Compound & Symmetry & System & lab value & Theory & Result \\
\hline
AgSnSe2 & R-3m & - & AgSnSe2 (cubic, Fm-3m): density 6.98 g/cm³ (X-ray density) & PBE & density 6.77 g/cm³; energy above competing phases 1 meV/atom; cohesive energy 3.02 eV/atom; states at Fermi level 0.25 per eV per atom \\
U$_2$ONS$_2$ & P-4m2 & - & - & r2SCAN+rVV10 & density 9.86 g/cm³; energy above competing phases 6 meV/atom; cohesive energy 6.59 eV/atom; states at Fermi level 0.17 per eV per atom \\
NaClF$_2$ & R-3m & - & - & r2SCAN & density 2.39 g/cm³; energy above competing phases 9 meV/atom; cohesive energy 2.77 eV/atom \\
MnRhIr & P4/mmm & - & - & r2SCAN & density 14.17 g/cm³; cohesive energy 5.56 eV/atom; states at Fermi level 0.906 per eV per atom \\
RbKCoO$_3$ & Ama2 & - & - & r2SCAN+U & density 3.39 g/cm³; energy above competing phases 0 meV/atom \\
Na$_2$Zn$_2$W$_3$O$_{12}$ & P1 & - & - & r2SCAN & density 5.36 g/cm³; cohesive energy 5.45 eV/atom \\
MnPd2F6 & Pbca & - & - & r2SCAN+U & density 5.69 g/cm³; energy above competing phases 11 meV/atom \\
TlO & R-3m & - & - & r2SCAN & density 11.01 g/cm³; energy above competing phases 39 meV/atom; cohesive energy 3.17 eV/atom \\
BiCoO$_4$ & I4$_1$md & - & - & r2SCAN+U & density 7.75 g/cm³; energy above competing phases 94 meV/atom \\
H$_5$P$_3$O$_{10}$ & P1 & spin-restricted & - & r2SCAN+rVV10 & density 2.27 g/cm³; cohesive energy 4.60 eV/atom \\
Tl$_2$PbCdTe$_4$ & I-42m & - & - & r2SCAN+rVV10 & density 7.86 g/cm³; energy above competing phases 74 meV/atom; cohesive energy 2.71 eV/atom; states at Fermi level 0.07 per eV per atom \\
La$_3$CBi & Pm-3m & - & - & r2SCAN & density 7.43 g/cm³; cohesive energy 4.98 eV/atom; states at Fermi level 0.74 per eV per atom \\
CaCuO$_2$Br & I4mm & - & - & r2SCANh & density 4.23 g/cm³ \\
SrIn$_2$P$_2$ & P6$_3$/mmc & - & - & PBE & density 4.68 g/cm³; energy above competing phases -52 meV/atom; cohesive energy 3.26 eV/atom \\
Yb2O3 & R-3c & - & Yb2O3 (Ia-3): density 9170 kg/m³, or 9.17 g/cm³ & r2SCAN+rVV10 & density 9.61 g/cm³; energy above competing phases 64 meV/atom; cohesive energy 6.08 eV/atom \\
NaTaSe2 & P63/mmc & - & - & r2SCAN+rVV10 & density 7.56 g/cm³; energy above competing phases 15 meV/atom; cohesive energy 4.81 eV/atom \\
EuSeO$_3$ & R3m & - & - & r2SCAN & density 5.89 g/cm³; cohesive energy 4.50 eV/atom \\
BaAu$_2$ & P6/mmm & - & - & PBE & density 10.11 g/cm³; energy above competing phases -129 meV/atom; cohesive energy 3.42 eV/atom; states at Fermi level 0.30 per eV per atom \\
Ac$_3$SbSe$_2$ & P6$_3$/mmc & - & - & r2SCAN+rVV10 & density 7.87 g/cm³; energy above competing phases 21 meV/atom; cohesive energy 5.22 eV/atom; states at Fermi level 0.30 per eV per atom \\
LiMoF$_4$ & Cmmm & - & - & r2SCAN & density 4.27 g/cm³; cohesive energy 4.58 eV/atom \\
LiPd$_2$GaO$_6$ & P-31m & - & - & r2SCAN & density 5.32 g/cm³; cohesive energy 4.06 eV/atom \\
PtS$_2$ & P2$_1$/c & - & PtS2 (hexagonal, P-3m1): density 7.66 g/cm³ (powder) & r2SCAN+D4 & density 7.27 g/cm³; energy above competing phases 53 meV/atom \\
Ti$_2$RuZn & Fm-3m & - & - & r2SCAN & density 7.32 g/cm³; energy above competing phases 123 meV/atom; cohesive energy 4.70 eV/atom; states at Fermi level 0.68 per eV per atom \\
K$_2$MnO$_2$ & Immm & - & - & r2SCAN & density 3.38 g/cm³; cohesive energy 3.70 eV/atom \\
HoOsGa3 & Pm-3m & - & - & r2SCAN & density 10.89 g/cm³; energy above competing phases -3 meV/atom; states at Fermi level 0.38 per eV per atom \\
U$_2$OsC$_3$ & Immm & - & - & r2SCAN & density 14.20 g/cm³; cohesive energy 7.21 eV/atom; states at Fermi level 0.476 per eV per atom \\
spodiosite-type Ca$_2$CrO$_4$Cl & - & - & - & r2SCAN+U & density 3.17 g/cm³; energy above competing phases -23 meV/atom \\
YNiP & Pnma & - & - & PBE & density 6.10 g/cm³; energy above competing phases 111 meV/atom; cohesive energy 5.28 eV/atom; states at Fermi level 0.15 per eV per atom \\
NiF$_3$ & R-3 & - & - & r2SCAN+rVV10 & density 4.64 g/cm³; energy above competing phases -114 meV/atom; cohesive energy 3.88 eV/atom \\
PdTa$_2$S$_6$ & C2/m & - & - & r2SCAN & density 5.92 g/cm³; energy above competing phases -29 meV/atom; cohesive energy 5.17 eV/atom; states at Fermi level 0.06 per eV per atom \\
NbReO6 & C2/m & no spin & - & r2SCAN & density 4.79 g/cm³; cohesive energy 6.03 eV/atom \\
Li$_4$SrN$_2$ & R-3m & - & - & r2SCAN & density 3.10 g/cm³; energy above competing phases 46 meV/atom; cohesive energy 3.01 eV/atom \\